{"compound": "KH", "space_group": "No. 225", "method": "r2SCAN", "Fröhlich polaron constant α of conduction electrons": 2.17, "polaron binding energy for electrons [meV]": 221, "electron polaron mass [m0]": 0.84, "hole Fröhlich parameter αh": 4.66, "hole polaron binding energy [meV]": 494, "mean LO phonon frequency ωLO [meV]": 99}
{"compound": "MoCaSr₂O₆", "space_group": "No. 14", "system": "hole carriers", "method": "HSE06 + SOC", "remark": "The holes are so heavy that they may hop rather than move in bands, which the calculation assumes", "600 K Seebeck coefficient when doped to 1e+18 carriers per cubic centimeter [uV/K]": 867, "600 K Seebeck coefficient when doped to 1e+19 carriers per cubic centimeter [uV/K]": 669, "600 K Seebeck coefficient when doped to 1e+20 carriers per cubic centimeter [uV/K]": 470, "600 K Seebeck coefficient when doped to 1e+21 carriers per cubic centimeter [uV/K]": 272}
{"compound": "laihunite (Fe₃Si₂O₈)", "system": "600 K", "method": "r2SCAN+U", "cutoff frequency for 50% of the phonon heat transport [cm⁻¹]": 76, "cutoff frequency for 90% of the phonon heat transport [cm⁻¹]": 202}
{"compound": "Ca₄DyO₁₀B₃", "space_group": "No. 8", "method": "r2SCAN", "largest longitudinal piezoelectric stress constant [C m⁻²]": 0.86, "effective d33 along the optimum direction [pC/N]": 7.2, "largest shear piezoelectric modulus d [pC/N]": 12.9, "magnitude of the hydrostatic piezoelectric coefficient dh [pC/N]": 2.6, "piezoelectric voltage constant g33 maximized over crystal orientation [mV m/N]": 69.3, "maximum k_t² [%]": 4.1}
{"compound": "Nd3NiAlS7", "space_group": "P63", "method": "r2SCAN", "phonon cutoff frequency [cm⁻¹]": 492, "zone-center wavenumber νLO of the highest longitudinal mode [cm⁻¹]": 490, "mean phonon frequency [cm⁻¹]": 206, "Debye temperature from the mean phonon frequency [K]": 395, "largest gap in the vibrational density of states (VDOS) [cm⁻¹]": 70, "E_ZPE [meV/atom]": 38.3}
{"compound": "Ba₃Sb₂S₇", "space_group": "No. 15", "method": "HSE06", "high-frequency dielectric constant ε∞": 5.16, "n": 2.27, "birefringence": 0.032, "reflectance R (hν < Eg)": 0.151, "electronic polarizability volume [Å³ per formula unit]": 48.1}
{"compound": "AlGeS", "space_group": "No. 166", "method": "r2SCAN+rVV10", "square root of the per-axis mean-square displacement (MSD) of Al at 298 K [Å]": 0.103, "square root of the per-axis mean-square displacement (MSD) of Ge at 298 K [Å]": 0.108, "square root of the per-axis mean-square displacement (MSD) of S at 298 K [Å]": 0.104}
{"compound": "Na2PdSe2", "space_group": "Cmc21", "method": "r2SCAN", "maximum squared thickness-shear coupling factor [%]": 0.9, "thin-film piezo coefficient e31f (max.) [C m⁻²]": 0.14, "maximum piezoelectric energy-harvesting figure of merit (FOM) [GPa]": 0.13}
{"compound": "InTi₃N", "space_group": "No. 221", "method": "r2SCAN", "vibrational free energy F_vib at T = 50 K [meV/atom]": 48, "vibrational free energy F_vib at T = 100 K [meV/atom]": 46, "vibrational free energy F_vib at T = 200 K [meV/atom]": 33, "vibrational free energy F_vib at T = 298 K [meV/atom]": 11, "vibrational free energy F_vib at T = 600 K [meV/atom]": -97, "vibrational free energy F_vib at T = 1000 K [meV/atom]": -298}
{"compound": "Ag3NiF6", "space_group": "P21/c", "method": "HSE06", "high-frequency dielectric constant ε∞": 3.46, "n": 1.86, "birefringence": 0.278, "reflectance R (hν < Eg)": 0.091, "electronic polarizability volume [Å³ per formula unit]": 14.4}
{"compound": "CoMnSc2O6", "space_group": "P21/c", "system": "at 300 K", "method": "r2SCAN+U", "median mean free path of heat-carrying phonons [nm]": 18, "median velocity of the phonons responsible for heat conduction [km s⁻¹]": 3.8, "median τ of heat-carrying phonons [ps]": 4.7}
{"compound": "ordered Cd₀.₂Zn₀.₈Se", "space_group": "No. 160", "method": "r2SCAN", "remark": "without LO-TO splitting", "ω_max(Γ) [cm⁻¹]": 240}
{"compound": "InBi₃Ag₄S₈", "space_group": "No. 166", "system": "hole carriers", "method": "HSE06 + SOC", "300 K Seebeck coefficient when doped to 1e+18 carriers per cubic centimeter [uV/K]": 91, "300 K Seebeck coefficient when doped to 1e+19 carriers per cubic centimeter [uV/K]": 266, "300 K Seebeck coefficient when doped to 1e+20 carriers per cubic centimeter [uV/K]": 134, "300 K Seebeck coefficient when doped to 1e+21 carriers per cubic centimeter [uV/K]": 76}
{"compound": "GeVO4", "space_group": "I41md", "method": "r2SCAN+U and HSE06", "maximum squared thickness-shear coupling factor [%]": 1.5, "thin-film piezo coefficient e31f (max.) [C m⁻²]": 0.94, "maximum piezoelectric energy-harvesting figure of merit (FOM) [GPa]": 2.6}
{"compound": "MgSrBaAsP", "space_group": "No. 36", "method": "HSE06", "high-frequency dielectric constant ε∞": 7.37, "n": 2.71, "birefringence": 0.022, "reflectance R (hν < Eg)": 0.213, "electronic polarizability volume [Å³ per formula unit]": 23.6}
{"compound": "Ni5Ge3", "space_group": "C2/c", "system": "at 300 K", "method": "r2SCAN", "phonon frequency below which 50% of the heat is carried for a grain size of 100 nm [cm⁻¹]": 69, "phonon frequency below which 90% of the heat is carried for a grain size of 100 nm [cm⁻¹]": 202}